Calculated properties

DFT-HSE06 run on Mg3VO4 (space group Pm-3m) finished: calculated direct band gap = 3.41 eV, crystal density = 4.11 g/cc, signed distance to the hull of all other phases (positive above) = 12 meV/atom
DFT-HSE06 run on Al2 O6 W1 (space group Pbcn, orthorhombic) finished: calculated direct band gap = 4.07 eV
DFT-r2SCAN run on SrSn2Se5 (space group Pna21) finished: calculated direct band gap = 1.30 eV
DFT-HSE06 run on Sr2MgIrO6 (space group I4/m) finished: calculated direct band gap = 1.81 eV, crystal density = 6.64 g/cc, signed distance to the hull of all other phases (positive above) = -58 meV/atom
DFT-HSE06 run on Cu3Te4Cl4 (space group Cmce) finished: calculated direct band gap = 1.26 eV, bandgap calculated with spin–orbit coupling (SOC) = 1.26 eV
DFT-HSE06 run on O7 Sb2 Zr2 (space group C2/c, monoclinic) finished: calculated direct band gap = 2.88 eV, bandgap calculated with spin–orbit coupling (SOC) = 2.86 eV
DFT-HSE06 run on W9Se13S17 (space group P1) finished: calculated direct band gap = 2.10 eV
DFT-HSE06 run on SrB2O3(OH)2 (space group P2/c) finished: calculated direct band gap = 6.91 eV
r²SCAN+U run on Ni3 O5 Ti1 (space group P1, triclinic) finished: calculated direct band gap = 1.69 eV
DFT-HSE06 run on rock-salt CsF (space group Fm-3m) finished: calculated direct band gap = 7.53 eV
DFT-HSE06 run on O6 Pb2 Re1 Ti1 (space group C2/m, monoclinic) finished: calculated direct band gap = 1.60 eV
DFT-HSE06 run on CsLi2As (space group I41/amd) finished: calculated direct band gap = 1.25 eV
HSE06+D3 run on SiO2(NO2)(NO3) (space group R-3m) finished: calculated direct band gap = 3.34 eV, crystal density = 2.18 g/cc
BEEF-vdW run on MnPtO4 (space group Fdd2) finished: calculated direct band gap = 0.41 eV
PBE0 run on B6 Ca1 Hf3 O18 Sr2 (space group R3, rhombohedral) finished: calculated direct band gap = 7.82 eV, bandgap calculated with spin–orbit coupling (SOC) = 7.71 eV, crystal density = 5.11 g/cc, signed distance to the hull of all other phases (positive above) = 6 meV/atom
DFT-HSE06 run on Cs6 Pb3 Sn1 Te1 (space group P6₃mc, hexagonal) finished: calculated direct band gap = 1.36 eV
r²SCAN+rVV10 run on Nb1 O4 Se1 (space group P1, triclinic) finished: calculated direct band gap = 0.59 eV
DFT-HSE06 run on Al1 Ca2 O6 V1 (space group P2₁/c, monoclinic) finished: calculated direct band gap = 3.03 eV
DFT-r2SCAN run on Ga1 N6 Ta3 (space group Ia-3, cubic) finished: calculated direct band gap = 0.66 eV
DFT-HSE06 run on AlIBr2 (space group P3112) finished: calculated direct band gap = 2.24 eV, bandgap calculated with spin–orbit coupling (SOC) = 2.15 eV
r²SCAN+U run on Cu3 Ni1 O6 (space group P2₁/c, monoclinic) finished: calculated direct band gap = 0.35 eV
DFT-r2SCAN run on La2 O6 Rh1 Y1 (space group P2₁/c, monoclinic) finished: calculated direct band gap = 2.23 eV
DFT-r2SCAN run on Ag3RhHfO5 (space group Pc) finished: calculated direct band gap = 1.06 eV
r²SCAN+U run on Cu2 Mn1 O8 P2 (space group P-1, triclinic) finished: calculated direct band gap = 1.32 eV
r²SCAN+rVV10 run on Mo1 O5 Pt1 (space group P-1, triclinic) finished: calculated direct band gap = 0.39 eV
DFT-r2SCAN run on B2 Be2 H11 Li1 (space group I-4, tetragonal) finished: calculated direct band gap = 5.32 eV
r²SCAN+U run on MnCrOF2 (space group Ibca) finished: calculated direct band gap = 1.96 eV
r²SCAN+rVV10 run on Nb2 Se4 Zn1 (space group Pnnm, orthorhombic), treated as non-magnetic finished: calculated direct band gap = 0.76 eV
DFT-HSE06 run on B4 Be4 H21 Li1 (space group P-4, tetragonal) finished: calculated direct band gap = 6.45 eV, crystal density = 0.53 g/cc, signed distance to the hull of all other phases (positive above) = 6 meV/atom
DFT-HSE06 run on Ca1 H6 Sr2 (space group P-62m, hexagonal) finished: calculated direct band gap = 4.78 eV
DFT-r2SCAN run on Ag1 Nb1 O4 Sr1 (space group Pc, monoclinic) finished: calculated direct band gap = 0.63 eV
HSE06+D3 run on In2 Se5 Tl4 (space group P4₁32, cubic) finished: calculated direct band gap = 1.35 eV, bandgap calculated with spin–orbit coupling (SOC) = 1.04 eV, crystal density = 6.58 g/cc, signed distance to the hull of all other phases (positive above) = 157 meV/atom